DFT results

We ran r2SCAN+rVV10 shifted to the HSE06 gap on BSCl (Pnma) and found that its onset of direct absorption at 1 per μm is 3.89 eV, its computed onset above band gap is 0.06 eV, its onset of direct absorption at 10 per μm is 5.39 eV, its direct absorption at 589 nm is 0.00 per μm and its efficiency of an ideal solar cell 0.5 μm thick by direct absorption is 0.1 %.

When C14H23NOSi (P-1) is calculated with r2SCAN+rVV10, the elastic constant (C11) is 15.6 GPa, the elastic constant (C12) is 4.3 GPa, the elastic constant (C13) is 6.7 GPa, the elastic constant (C22) is 16.5 GPa, the elastic constant (C23) is 7.5 GPa and the elastic constant (C33) is 15.8 GPa.

We ran r2SCAN+rVV10 on C18H10O3S3 (P-1) and found that its mean electron effective mass is 4.90 m_e.

We ran r2SCAN+U on A-site-ordered perovskite YCu3Fe4O12 and found that its electron density of states mass is 28 m_e, its effective density of conduction states at 300 K is 3.8e+21 per cm³, its distance to the next conduction band of its spin is 0.00 eV, its hole mass is 2.3 m_e, its hole density of states mass is 4.7 m_e and its effective density of valence states at 300 K is 2.6e+20 per cm³.

We ran r2SCAN on Sr2NiCu3Ge4 (P-4m2) and found that its interband ε2 (0.5 eV) is 58, its interband ε2 (0.75 eV) is 41, its interband ε2 (1 eV) is 29, its interband ε2 (1.25 eV) is 28, its interband ε2 (1.5 eV) is 16 and its interband ε2 (2 eV) is 8.5.

When Ti2AuZn (Pmmm) is calculated with r2SCAN, the formation energy is -0.4 eV/atom.

We ran r2SCAN on LaY2Pd2 (P4/mbm) and found that its computed band gap is 0.0 eV.

When Cr3Ni2Rh6 (P-1) is calculated with r2SCAN, the states at the Fermi level per eV per atom of its element (Cr 3d) is 0.83, the states at the Fermi level per eV per atom of its element (Ni 3d) is 1.04 and the states at the Fermi level per eV per atom of its element (Rh 4d) is 0.94.

When LaAgOS (lanthanum silver oxysulfide) (P4/nmm) is calculated with r2SCAN + SOC, the valence spin splitting is 0.00 meV, the valence spin splitting coefficient α is 0.00 eV Å, the conduction spin splitting is 0.00 meV and the conduction spin splitting coefficient α is 0.00 eV Å.

When Cu6GaSi (P-6m2) is calculated with r2SCAN, the elastic constant (C11) is 224 GPa, the elastic constant (C12) is 125 GPa, the elastic constant (C13) is 110 GPa, the elastic constant (C33) is 272 GPa and the elastic constant (C44) is 56.4 GPa.

We ran r2SCAN+rVV10 shifted to the HSE06 gap on Cs2SrBr3Cl (Immm) and found that its refractive index at 589 nm (along a) is 1.65, its refractive index at 589 nm (along b) is 1.66 and its refractive index at 589 nm (along c) is 1.67.

We ran r2SCAN+rVV10 on BaCaCdSb2 (Cmc2_1) and found that its nearest neighbours (Cd–Sb) is 2.86 Å, its nearest neighbours (Ca–Sb) is 3.16 Å and its nearest neighbours (Ba–Sb) is 3.48 Å.